First-principles data

According to LAK on r2SCAN geometries, silicon-doped GaAlAs2 (P-4m2) containing 6.8×10²⁰ cm⁻³ of substitutional Si_Ga (6.25% of that sublattice) (ordered alloy, neutral dopants in a periodic supercell, undoped r2SCAN lattice parameters, without SOC) (remark: not checked against measurements) has a band velocity relative to the undoped band's (corrected for the array's band folding, at the Fermi surface) of 1, a spectral weight kept by the unfolded band (at the Fermi surface) of 89 %, a share of the band on Si (at the Fermi surface) of 7.6 % and a share of the band on the replaced atom before doping (at the Fermi surface) of 3.0 %.